PBE predicts that orthorhombic titanium niobium silicide TiNbSi4 (Amm2) has a volume per atom of 14.7 Å³/atom. r2SCAN predicts that a neutral missing Al atom (v_Al) in rhombohedral scandium indium aluminum nitride Sc2InAl2N5 (R-3m) (40-atom cell) has a theoretical widest band gap in the vicinity of the Fermi level of 1.949 eV and a theoretical highest occupied to lowest unoccupied eigenvalue gap of 0.000 eV. PBE+D3(BJ) gives S-site Cl (Cl_S) (site 2 of 7) in trigonal ordered WS1.75Se0.25 (P3m1) (14.3% Cl) a lattice parameter a of 3.160 Å, a unit-cell parameter c of 24.82 Å, a mean distance between the dopant and its 3 nearest neighbours of 2.578 Å and a volume change per atom of 0.995 %. PBE predicts that the trigonal intermetallic IrCo2 (11-20) surface (P-3m1) (6.6 Å film) has an electronic density of states near the Fermi level (within about 0.2 eV) of 1.377 states/eV per atom, a DOS spin polarization near EF of -33.38 % and a largest single-site spin moment (m_max) of 1.901 Bohr magnetons. PBE gives the (100) surface of In2SbAs (P-4m2) (6.8 Å film) a mean nearest-neighbour distance of 2.757 Å, a slab thickness between the outermost nuclei of 5.247 Å and a min. internuclear distance of 2.688 Å. HSE06 predicts that the monoclinic yttrium aluminum nitride YAl4N5 (100) surface (C2/m) (13.0 Å film) has a theoretical min. direct gap of 1.686 eV. r2SCAN predicts that cubic intermetallic Ta3Fe (Fm-3m) (remark: doubtful) has a mixing enthalpy (reference states: Ta and Fe, both in space group Im-3m) of 150.4 meV/atom. optB88-vdW predicts that monoclinic Al4PAs2Sb (Cm) has a volume per atom of 24.4 Å³/atom. revPBE+D3(BJ) predicts that a sheet of triclinic SnSeS (P1) (2 layers) (remark: doubtful) has an ionization potential (IP) of 6.26 eV. r2SCAN+D3(BJ) predicts that Be-site Ga (Ga_Be) in rhombohedral BeGeAs2 (R3m) (1 in 7) (remark: doubtful: it includes the strain energy of another functional's geometry) has a substitution energy E_sub of 0.12 eV. LDA predicts that a sheet of monoclinic MoSnSSe3 (Cm) (1 layer) (remark: doubtful) has an electronic density of states near the Fermi level (within about 0.2 eV) of 0.378 states/eV per atom. PBEsol gives Sb-site Sn (Sn_Sb) (site 3 of 4) in trigonal Al3AsSb2 (P3m1) (1 in 12) a lattice parameter a of 4.220 Å, a unit-cell parameter c of 21.08 Å, a mean distance between the dopant and its 4 nearest neighbours of 2.622 Å and a volume change per atom of -0.086 %. HSE06 gives a sheet of rhombohedral Bi2Te2Se (R-3m) (2 layers) an electron affinity of 4.52 eV. HSE06 gives a sheet of Ge2Sc2Se5 (P-3m1) (2 layers) a theoretical Eg of 1.28 eV. PET-OMat-S (machine-learned potential) predicts that tetragonal intermetallic SrLaBi (I4/mmm) has a single-crystal elastic constant C44 of 21.21 GPa, a Poisson's ratio (Voigt–Reuss–Hill average) of 0.232, a speed of sound (longitudinal, polycrystalline) of 2.953 km s⁻¹, a shear sound speed (polycrystalline) of 1.745 km s⁻¹ and a θD from elastic constants of 172.5 K. PBE gives the orthorhombic ordered GaP0.8As0.2 (100) surface (Imm2) (3.9 Å film) a surface formation energy of 0.54 J/m^2. PBE gives the 2H delafossite GaCuO2 (11-20) surface (4.5 Å film) an electron affinity of 4.23 eV. PBE+D3(BJ) gives trigonal BiSbTe2 (P3m1) a lattice parameter a of 4.296 Å and a unit-cell parameter c of 24.68 Å. PW91 predicts that the epsilon-In2S3 (10-11) surface (5.5 Å film) (remark: doubtful: it includes the strain energy of another functional's geometry) has a surface formation energy of 0.28 J/m^2. PBEsol predicts that the (11-20) surface of Cu2SnBi (P-6m2) (4.2 Å film) (remark: doubtful) has an electronic density of states near the Fermi level (within about 0.2 eV) of 0.396 states/eV per atom. HSE06 gives a sheet of WSSe (P-3m1) (4 layers) an ionization potential (IP) of 5.57 eV. HSE06 predicts that the orthorhombic PtCs2H3F3 (110) surface (Fmm2) (12.4 Å film) has an ionization potential (IP) of 6.33 eV. PBE predicts that the orthorhombic silver antimonide Ag3Sb (100) surface (Pmmn) (4.9 Å film) has an E_vac − EF of 4.31 eV. PBE gives the CrB-type SrSi (001) surface (6.1 Å film) an E_vac − EF of 3.00 eV. PET-MAD-S 1.6 (machine-learned potential) predicts that the tetragonal ordered Cs0.25K0.75 (110) surface (P4/mmm) (11.3 Å film) has a surface formation energy of 0.08 J/m^2. PBEsol gives the (100) surface of AlCu (C2/m) (17.3 Å film) (remark: doubtful: it includes the strain energy of another functional's geometry) a surface formation energy of 1.09 J/m^2. PBE predicts that diamond-cubic Ge (Fd-3m) has a lattice parameter a of 5.769 Å. When Ge (Fd-3m) is measured, a = 5.66 Å (diamond, 300 K). PBEsol gives a neutral Cd vacancy in MgCdSn2O6 (R3) (40-atom cell) a mean outward NN displacement Δr around the defect of 0.079 Å and a maximum displacement of a host atom from its unrelaxed position of 0.171 Å. PBEsol gives orthorhombic ordered Zr0.5Ti0.5Si (Pmn21) a lattice parameter a of 3.702 Å, a lattice parameter b of 6.697 Å, a unit-cell parameter c of 5.139 Å, a ρ of 5.090 g cm⁻³, a mean nearest-neighbour distance of 2.526 Å and a min. internuclear distance of 2.428 Å. r2SCAN predicts that a neutral missing Nb atom (v_Nb) (site 1 of 2) in tetragonal hafnium tantalum niobium carbide HfTaNb2C4 (P4mm) (32-atom cell) has an electronic density of states near the Fermi level (within about 0.4 eV) of 0.261 states/eV per atom. vdW-DF-cx predicts that Mo-site W (W_Mo) in rhombohedral molybdenum fluoride MoF3 (R-3c) (1 in 8) has a M_tot per cell of 0.000 Bohr magnetons and a largest single-site spin moment (m_max) of 2.315 Bohr magnetons. PBE gives the B1 HfN (110) surface (9.5 Å film) (remark: doubtful: it includes the strain energy of another functional's geometry) a surface formation energy of 2.59 J/m^2.